| crystal | system | functional | remark | peak cross-section of the O K-edge absorption (1st of 4 peaks) [Mb] | peak cross-section of the O K-edge absorption (2nd of 4 peaks) [Mb] | peak cross-section of the O K-edge absorption (3rd of 4 peaks) [Mb] | peak cross-section of the O K-edge absorption (4th of 4 peaks) [Mb] |
|---|---|---|---|---|---|---|---|
| a-InGaZnO₄ at a low density of 4.75 g/cm³ | O atom (neighbours Ga at 1.88 Å (which has 4 O), In at 2.03 Å (5 O), In at 2.11 Å (3 O); 3.15 Å from the defect) at an O vacancy (charge 0; the missing O was bonded to 1 In and 2 Ga; nearest metals In at 1.6 Å, Ga at 1.6 Å, Ga at 2.5 Å, Ga at 3.3 Å and Ga at 3.6 Å), 1 eV broadening, energies calibrated against the measured ZnO peak | r²SCAN with half a core hole | not checked against measurements; a learned potential made the glass; includes a lasting rearrangement of the glass | 0.91 | 1.34 | 0.58 | 0.58 |